{"formula": "(101) α-cristobalite SiO₂ bearing 4.9 NH₂ groups per nm²", "case": "etch step (*O)SiF3 + HCl(g) → *OH + SiClF3(g) (HCl breaking the last Si-O back bond; once the site has reacted with 2 HF), A_cell = 1.63 nm²", "xc": "HSE06-D3(BJ)//r2SCAN+rVV10 with a CCSD(T) cluster correction", "remark": "r2SCAN+rVV10 missed its lab check on barriers; a higher saddle may lie on the way; a proton is already shared or passed in the adsorbed state; the surface is metastable, as it has a lower form", "E_act (adsorbed reactants → TS) [eV]": 1.93}
{"formula": "amorphous Si3N4 with 4.3 NH2 and 4.3 NH per nm²", "case": "etch step (*N)3Si(NH2) + HF(g) + HF(g) → (*N)3SiF + HF(g) + NH3(g) (HF replacing NH2, with a second HF as the proton's relay), at one SiN₄ unit with initial-state Si–N distances of 1.73, 1.73, 1.79 and 1.79 Å, lateral cell area 1.16 nm²", "xc": "ωB97M-V//r2SCAN+rVV10", "remark": "r2SCAN+rVV10 missed its lab check on barriers; a higher saddle may lie on the way; its edge-sharing tetrahedra may be unusually reactive; one patch of a glass that a learned potential made; one site of one small amorphous model; the saddle covers only a later part of the step; the surface is metastable, as it has a lower form", "E(TS) − E(adsorbed state) [eV]": 0.71, "transition-state energy relative to the separated reactants [eV]": -0.91, "overall barrier including desorption (largest rise from any state to a later one) [eV]": 0.91}